Computed values

ordered Al$_{2}$CSe$_{0.5}$S$_{0.5}$ (space group I-4, #82), N on the S site, in the growth environment that most promotes this defect by r2SCAN with HSE06 band edges (remark: further charges may be stable) -> E$_{form}$ (E$_{F}$ at midgap) 2.69 eV
3C-SiC, Cr on the Si site, in the growth environment that most promotes this defect by r2SCAN with HSE06 band edges -> E$_{form}$ (E$_{F}$ at midgap) 1.81 eV